{"formula": "fluorinated α-phase Al2O3(0001) with 15.3 F per square nanometre", "case": "ligand transfer F* + SnCl4 → Cl* + SnFCl3, which hands Cl to a top Al atom (originally bonded to 3 O and 3 F), in-plane supercell area: 1.37 nm2", "xc": "r²SCAN+rVV10", "remark": "a surface atom is also pulled from its site; the product has a lower form", "zero-point energy correction to the reaction energy, from separated reactants to separated products [eV]": -0.03}
{"formula": "amorphous In-Ga-Zn oxide (In:Ga:Zn = 3:2:1)", "case": "O atom (bonded to 1 In, 1 Ga and 1 Zn; 3.00 Å from the defect) at interstitial H (charge -1; as H on metal; nearest metals Ga at 1.6 Å, Zn at 1.8 Å, Ga at 2.9 Å, Ga at 3.2 Å and In at 3.4 Å)", "xc": "r2SCAN", "remark": "not checked against measurements; a learned potential made the glass; usually not the lowest form at this charge; without the cell's charged background, about 0.2 eV higher per unit of positive charge; with the core hole its sign may differ", "initial-state contribution to the O 1s binding energy shift from the average over O atoms in the defect-free film [eV]": -0.03, "ΔEB(O 1s, initial state) with respect to the same site in the defect-free cell [eV]": -0.04}
{"formula": "BN", "sg": "P63mc", "case": "wurtzite structure, in shear on (0001) along [2-1-10], other stresses relaxed", "xc": "r2SCAN", "τ_true at shear strain γ = 1.4% [GPa]": 4.89, "τ_true at shear strain γ = 3.5% [GPa]": 12.2, "τ_true at shear strain γ = 7% [GPa]": 24.1, "τ_true at shear strain γ = 10.5% [GPa]": 35.4, "τ_true at shear strain γ = 14% [GPa]": 45.9, "τ_true at shear strain γ = 17.5% [GPa]": 55.2}
{"formula": "In-Ga-Zn oxide (amorphous, 3:1:1 metal atomic ratio)", "case": "O atom (bonded to 2 In and 2 Zn; 3.46 Å from the defect) at an O vacancy (charge +2; the missing O was bonded to 2 In and 2 Zn; nearest metals In at 2.0 Å, In at 2.2 Å, Zn at 2.6 Å, Zn at 2.9 Å and Zn at 3.1 Å)", "xc": "LAK on r²SCAN geometries", "remark": "such values missed their lab check; a learned potential made the glass; includes a lasting rearrangement of the glass", "¹⁷O C_Q [MHz]": -1.97}
{"formula": "gaseous CoHCl", "case": "name: chlorohydridocobalt", "xc": "binary-encounter-Bethe (BEB) theory on G0W0 levels//ωB97X-D3(BJ)", "remark": "not checked against measurements", "total EI cross section (100 eV) [Å²]": 7.15, "total EI cross section (200 eV) [Å²]": 6.01, "total EI cross section (500 eV) [Å²]": 3.80, "total EI cross section (1000 eV) [Å²]": 2.40}
{"formula": "OH-terminated m-HfO2(-111) (terminal OH: 2.3 nm⁻², bridging OH: 2.3 nm⁻²)", "case": "surface Hf atom (bonded to 6 O, and to O of the adsorbate; 1.9 Å below the adsorbate-free surface's top heavy atom; one of 4 alike) beside intact adsorbed Cr(CO)6, surface coverage 0.76 nm⁻²", "xc": "r²SCAN on r²SCAN+rVV10 geometries", "remark": "a bond of the surface opens", "atoms-in-molecules (AIM) charge on Hf in the ground state [e]": 2.65, "difference between the highest and lowest initial-state Hf 4f7/2 shifts of like atoms [eV]": 0.23}
{"formula": "H-passivated Si0.5Ge0.5(100)-2×1 surface with one H atom per dimer atom", "case": "band of the symmetric C-H stretch of CH3 bonded to Si (3 modes per cell) at the reacting site after the step Si-H* + SiMe3(NMe2) → Si-SiMe3* + HNMe2, slab model with a cell area of 1.2 nm²", "xc": "rev-vdW-DF2", "remark": "not checked against measurements; one random arrangement of the alloy; the product may have lower forms", "surface-normal component of the infrared intensity per cell [km/mol]": 6.2}
{"formula": "cubic TaC", "sg": "Fm-3m", "case": "vacancy-assisted potassium migration, Ta-substitutional, in a pair with V_Ta, rich limits at Δμi = 0 or zero vacancy formation energy, whichever is reached first, without other compounds", "xc": "r2SCAN", "remark": "this method missed its lab check; diffusion in real samples may be far faster", "diffusion activation energy at the equilibrium vacancy concentration under Ta-rich conditions [eV]": 7.98, "diffusion activation energy at the equilibrium vacancy concentration under C-rich conditions [eV]": 7.35}
{"formula": "In-Ga-Zn oxide (amorphous, 1:3:2 metal atomic ratio)", "case": "O atom (bonded to 1 In, 1 Ga and 1 Zn; 3.22 Å from the defect) at an O vacancy (charge 0; the missing O was bonded to 2 In and 1 Ga; nearest metals In at 1.3 Å, In at 1.8 Å, Ga at 2.9 Å, Zn at 3.3 Å and Zn at 3.5 Å)", "xc": "HSE06 on r²SCAN geometries", "remark": "such values missed their lab check; a learned potential made the glass", "¹⁷O C_Q [MHz]": 4.73}
{"formula": "monolayer of MoS2, with one top S in 16 missing", "case": "recoil ejection of Mo from the surface, outward normal impulse on the molybdenum atom, bound to the surface via 6 sulfur neighbors and recessed 1.55 Å from the highest atom, 1.40 nm² simulation cell at 0 K", "xc": "r²SCAN molecular dynamics", "remark": "not checked against measurements; it probably has to squeeze past another atom; from the kinematics of one elastic head-on hit from behind, so not a sputtering threshold", "minimum He ion energy needed to transfer the threshold recoil energy [eV]": 145, "minimum Ne ion energy needed to transfer the threshold recoil energy [eV]": 38.9, "minimum Ar ion energy needed to transfer the threshold recoil energy [eV]": 26.9, "minimum Kr ion energy needed to transfer the threshold recoil energy [eV]": 22.4, "minimum Xe ion energy needed to transfer the threshold recoil energy [eV]": 22.9, "electron beam energy at the knock-on threshold [keV]": 611}
{"formula": "amorphous Ga-Zn oxide (Ga:Zn = 5:1)", "case": "Ga atom (neighbours O at 1.87, 1.94, 1.95 and 1.97 Å; H at 1.74 Å; nearest metal Ga at 2.94 Å; 1.74 Å from the defect) at an O vacancy holding one H (charge +1; as H on metal; the missing O was bonded to 3 Ga; nearest metals Ga at 1.8 Å, Ga at 1.8 Å, Ga at 2.0 Å, Zn at 2.9 Å and Ga at 3.0 Å)", "xc": "r2SCAN", "remark": "such values missed their lab check; a learned potential made the glass", "⁷¹Ga NMR quadrupolar coupling parameter C_Q [MHz]": 21.3, "EFG asymmetry parameter η": 0.42}
{"formula": "In-Ga-Zn oxide (amorphous, 5:1:6 metal atomic ratio)", "case": "In atom (neighbours O at 2.18, 2.23, 2.24, 2.25 and 2.30 Å; H at 1.77 Å; nearest metal Zn at 2.96 Å; 1.77 Å from the defect) at interstitial H (charge -1; as H on metal; nearest metals In at 1.8 Å, In at 1.9 Å, In at 2.8 Å, Ga at 3.1 Å and In at 3.5 Å)", "xc": "HSE06 ΔSCF on r²SCAN geometries", "remark": "not checked against measurements; a learned potential made the glass; usually not the lowest form at this charge; includes a lasting rearrangement of the glass; without the cell's charged background, about 0.2 eV higher per unit of positive charge", "In 3d XPS binding energy shift vs. the mean over In atoms in the defect-free film [eV]": -0.31}